Q: What does DFT (PBEsol) give for MnCr2Co5 [Cmmm]?
A: The bulk modulus B is 296 GPa.

Task: estimate the DFT (PBEsol) result for V2CrTi [P4/mmm].
Answer: bulk modulus B 186 GPa

Task: estimate the EAM (force field) result for PtCuNi [P3m1].
Answer: bulk modulus B 147 GPa

Q: What does SevenNet-l3i5 (machine-learned potential) give for In3Al3P2As4 [P3m1]?
A: The bulk modulus B is 58 GPa.

Q: What does MACE-MPA-0 (machine-learned potential) give for Nb2W5 [R-3m]?
A: The bulk modulus B is 324 GPa.

Task: estimate the r2SCAN meta-GGA result for Mg5Ag6Al [Immm].
Answer: bulk modulus B 76 GPa

Task: estimate the DFT (PBEsol) result for B3AlP3As [Pmm2].
Answer: bulk modulus B 131 GPa

Q: What does MACE-MPA-0 (machine-learned potential) give for Na2SiSe3 [P2_1/c]?
A: The bulk modulus B is 19 GPa.

Q: What does PET-OMAD-S (machine-learned potential) give for Ga3AsBi2 [P4/mmm]?
A: The bulk modulus B is 53 GPa.

Q: What does PET-OMat-S (machine-learned potential) give for HgZn4SSe4 [I-4m2]?
A: The bulk modulus B is 55 GPa.

Task: estimate the PET-OMat-S (machine-learned potential) result for SrMgGa4 [P-6m2].
Answer: bulk modulus B 34 GPa

Q: What does PET-OMAD-S (machine-learned potential) give for MgTl2P2 [P6_3/mmc]?
A: The bulk modulus B is 49 GPa.